| compound | symmetry | theory | powder SHG coefficient [pm/V] | max. d_SHG (all polarizations parallel) [pm/V] | Miller δ [pm/V] |
|---|---|---|---|---|---|
| orthorhombic Al5Sb3Se3 | Pmm2 | r²SCAN | 23.3 | 34.0 | 0.089 |